Calculated properties

single Mo adatom on 1 ML pseudomorphic Rh/Ru(0001) | PBEsol (remark: not checked against measurements; the added element's arrangement is assumed) | hopping diffusion barrier in the easiest direction 0.532 eV